First-principles data

Si0.5Ge0.5(100)-(2×1) slab with one Cl adsorbed on each atom of the surface dimers, reaction Si3H8 → SiH(SiH3)2* + H*, 1.22 nm² surface unit cell, gas-phase pressure of 10 Pa by transition-state theory on optB88-vdW//r²SCAN+rVV10 (remark: r2SCAN+rVV10 missed its lab check on sticking probabilities; one random arrangement of the alloy; with estimated vibrations) → base-10 logarithm of the unimolecular rate constant from the adsorbed state in s⁻¹ at 250 °C -4.0
amorphous Si3N4, surface groups: 4.3 NH2/nm² + 4.3 NH/nm², reaction [C7H5O2]* + Hf(NMe2)4 → NMe2* + [C7H5O2]Hf(NMe2)3 (Hf(NMe2)4 = tetrakis(dimethylamido)hafnium) at a full inhibitor layer of benzoic acid (bound by PhCOOH + NH2* → C7H5O2* + NH3; 4.3 per nm²), 1.16 nm² surface unit cell, gas-phase pressure of 10 Pa by transition-state theory on HSE06-D3(BJ)//r²SCAN+rVV10 (remark: not checked against measurements; from a constrained structure, not a true saddle; its edge-sharing tetrahedra may be unusually reactive; one patch of a glass that a learned potential made; the slab has a lower form; with estimated vibrations) → base-10 logarithm of the unimolecular rate constant from the adsorbed state in s⁻¹ at 250 °C -88.2
clean Cu(111), reaction Hf(OiPr)4 → Hf(OiPr)3* + OiPr* (Hf(OiPr)4 = tetraisopropoxohafnium) at a full inhibitor layer of acetic acid (bound by AcOH → C2H3O2* + ½ H2; 6.7 per nm²), 1.48 nm² surface unit cell, gas-phase pressure of 10 Pa by transition-state theory on rev-vdW-DF2//r²SCAN+rVV10 (remark: not checked against measurements; a higher saddle may lie on the way; a surface atom is drawn up, over an unknown barrier; from a constrained structure, not a true saddle; the inhibitors move aside, over an unknown barrier; with estimated vibrations) → base-10 logarithm of the unimolecular rate constant from the adsorbed state in s⁻¹ at 250 °C -11.8
native oxide of Co metal (wurtzite CoO(0001) model, 5.7 bridging OH groups per nm²), reaction O-H* + RuCpEt(CO)2 → O-Ru(C5H5)(CO)2* + C2H6 (RuCpEt(CO)2 = dicarbonyl(cyclopentadienyl)(ethyl)ruthenium), 1.40 nm² surface unit cell, gas-phase pressure of 10 Pa by transition-state theory on HSE06-D3(BJ)//r²SCAN+rVV10 (remark: r2SCAN+rVV10 missed its lab check on sticking probabilities; with estimated vibrations) → base-10 logarithm of the unimolecular rate constant from the adsorbed state in s⁻¹ at 250 °C -4.3
amorphous HfO2 with 6.7 OH per nm², reaction Ru(acac)3 → Ru(acac)2* + acac* (Ru(acac)3 = tris(acetylacetonato)ruthenium), 2.39 nm² cell, gas at 10 Pa by transition-state theory on HSE06-D3(BJ)//r²SCAN+rVV10 (remark: r2SCAN+rVV10 missed its lab check on sticking probabilities; a higher saddle may lie on the way; a lower path may exist; one patch of a glass that a learned potential made; the saddle covers only part of the step; with estimated vibrations) → base-10 logarithm of the unimolecular rate constant from the adsorbed state in s⁻¹ at 250 °C -6.0
clean W(110), reaction [C2H3O2]* + MoO2(acac)2 → acac* + [C2H3O2]MoO2(acac)* (MoO2(acac)2 = bis(acetylacetonato)dioxomolybdenum) at a full inhibitor layer of acetic acid (bound by AcOH → C2H3O2* + ½ H2; 7.4 per nm²), 1.48 nm² surface unit cell, gas-phase pressure of 10 Pa by transition-state theory on optB88-vdW//r²SCAN+rVV10 (remark: not checked against measurements; a surface atom is drawn up, over an unknown barrier; from a constrained structure, not a true saddle; with estimated vibrations) → base-10 logarithm of the unimolecular rate constant from the adsorbed state in s⁻¹ at 250 °C -55.1
hydroxylated (0001) surface of wurtzite ZnO with 5.6 bridging OH groups per nm², reaction SiMe3(NMe2) → SiMe3* + NMe2* (SiMe3(NMe2) = (dimethylamino)trimethylsilane), 1.08 nm² surface unit cell, gas-phase pressure of 10 Pa by transition-state theory on optB88-vdW//r²SCAN+rVV10 (remark: r2SCAN+rVV10 missed its lab check on sticking probabilities; a lower path may exist; an unconfirmed saddle; includes a rearrangement of the surface; the polar slab has an unscreened field; the saddle may be that of another motion; with estimated vibrations) → base-10 logarithm of the unimolecular rate constant from the adsorbed state in s⁻¹ at 250 °C 6.4, log10 of the forward rate per site in s⁻¹ at 250 °C, ignoring the reverse reaction -0.8
dimerized Si(100)-(2×1) slab bearing one NH2 per dimer along one side of the row and one H per dimer along the other, reaction Mo(CO)6 → MoC6O6(NH2)* (in which the surface's Si-N bond parts, with what it took from the surface in brackets), 1.18 nm² surface unit cell, gas-phase pressure of 10 Pa by transition-state theory on optB88-vdW//r²SCAN+rVV10 (remark: r2SCAN+rVV10 missed its lab check on sticking probabilities; with estimated vibrations) → base-10 logarithm of the unimolecular rate constant from the adsorbed state in s⁻¹ at 250 °C -0.6
clean Ru(10-10), reaction [C6H5N]H* + Ru(EtCp)2 → [C6H5N]Ru(EtCp)* + EtCpH (Ru(EtCp)2 = bis(ethylcyclopentadienyl)ruthenium) at a full inhibitor layer of aniline (bound by aniline → C6H6N* + ½ H2; 3.3 per nm²), 0.92 nm² surface unit cell, gas-phase pressure of 10 Pa by transition-state theory on rev-vdW-DF2//r²SCAN+rVV10 (remark: not checked against measurements; a spectator ligand has slipped on or left its metal; an unconfirmed saddle; crowded by its periodic images; its electronic state is in doubt; r2SCAN+rVV10's magnetism here may be an artefact; with estimated vibrations) → base-10 logarithm of the unimolecular rate constant from the adsorbed state in s⁻¹ at 250 °C -15.6
bare Mo(110), reaction AlCl3 → AlCl2* + Cl* at a full inhibitor layer of butanethiol (bound by BuSH → C4H9S* + ½ H2; 5.9 per nm²), less one molecule per cell,, 1.54 nm² cell, gas at 10 Pa by transition-state theory on rev-vdW-DF2//r²SCAN+rVV10 (remark: not checked against measurements; from a constrained structure, not a true saddle; the top may be a constrained point on the way into the layer; with estimated vibrations) → base-10 logarithm of the unimolecular rate constant from the adsorbed state in s⁻¹ at 250 °C 5.7
amorphous TiO2 carrying chemisorbed O-MoO2(acac)* (from MoO2(acac)2 + O-H*, Hacac eliminated), 4.1 OH per nm², reaction MoO2(acac)* + H2 → (MoO2(acac)·H2)* (with its H-H bond parted), 1.46 nm² surface unit cell, gas-phase pressure of 10 Pa by transition-state theory on optB88-vdW//r²SCAN+rVV10 (remark: not checked against measurements; one patch of a glass that a learned potential made; the precursor's own reaction is doubtful; with estimated vibrations) → base-10 logarithm of the unimolecular rate constant from the adsorbed state in s⁻¹ at 250 °C -7.3
hydroxylated monoclinic ZrO2(-111), with 4.5 bridging OH per nm², carrying the product of Ru(chd)(CO)3 → Ru(chd)(CO)2* + CO, reaction Ru(chd)(CO)2* + H2 → Ru(chd)(CO)(H2)* + CO, 1.33 nm² surface unit cell, gas-phase pressure of 10 Pa by transition-state theory on optB88-vdW//r²SCAN+rVV10 (remark: not checked against measurements) → base-10 logarithm of the unimolecular rate constant from the adsorbed state in s⁻¹ at 250 °C -0.7